Computed values

an extra In atom in amorphous Ti42Si8N50, relaxed from the largest voids, mean over sites / RPBE on r2SCAN geometries (remark: the same calculation in r2SCAN missed its lab check; a learned potential made the glass; single hops understate the barrier to diffusion) / barrier of the easiest single hop 2.15 eV / solution energy at the easiest hop's saddle (against bulk In) 3.55 eV
an extra Au atom in amorphous TaB2, relaxed from the largest voids, mean over sites / DFT-r2SCAN (remark: this method missed its lab check; a learned potential made the glass; other atoms move most in some hops; single hops understate the barrier to diffusion) / barrier of the easiest single hop 2.11 eV / solution energy at the easiest hop's saddle (against bulk Au) 4.22 eV